First-principles data

We ran r2SCAN on Fe$_3$Co$_2$ in C2/m (+2.4% equibiaxial strain in (001)) (remark: without LO-TO splitting) and found that its top zone-centre optical mode is 273 cm⁻¹.
When Cd$_3$BeSeTe$_3$ in P3m1 is calculated with PBEsol (remark: without LO-TO splitting), the top zone-centre optical mode is 454 cm⁻¹.
When Si$_3$Ge$_7$ in R3m is calculated with r2SCAN (remark: without LO-TO splitting), the top zone-centre optical mode is 476 cm⁻¹.
We ran r2SCAN+D3(BJ) on HgO in P3$_2$21 (+2.4% [0001] uniaxial strain) (remark: without LO-TO splitting) and found that its top zone-centre optical mode is 600 cm⁻¹.
When W$_2$SiGe$_3$ in C2 is calculated with PBEsol (remark: without LO-TO splitting), the top zone-centre optical mode is 317 cm⁻¹.
We ran LDA on Ni2AuGa in Fm-3m (remark: without LO-TO splitting) and found that its top zone-centre optical mode is 223 cm⁻¹.
When K2HfCl2I4 in C2/m (-2.4% uniaxial strain along [001]) is calculated with r2SCAN (remark: without LO-TO splitting), the top zone-centre optical mode is 292 cm⁻¹.
When Al$_5$Ta$_3$ in Cmmm is calculated with PBEsol (remark: without LO-TO splitting), the top zone-centre optical mode is 348 cm⁻¹.
We ran r2SCAN on CdPb$_3$Te$_4$ in Pmmm ((001) plane strained biaxially by +2%, remaining dimensions unchanged) (remark: without LO-TO splitting) and found that its top zone-centre optical mode is 111 cm⁻¹.
When Ga$_3$AlN$_2$P$_2$ in P3m1 (with the lattice vectors of AlGa$_3$N$_2$As$_2$) is calculated with PBEsol (remark: doubtful: differences from other cells or methods may come from unequal k-meshes, smearings or other settings; without LO-TO splitting), the top zone-centre optical mode is 584 cm⁻¹.
When CsKH2I4 in I422 is calculated with LDA (remark: without LO-TO splitting), the top zone-centre optical mode is 950 cm⁻¹.
We ran rVV10 on ScBiSb2Te6 in R3m (remark: without LO-TO splitting) and found that its top zone-centre optical mode is 212 cm⁻¹.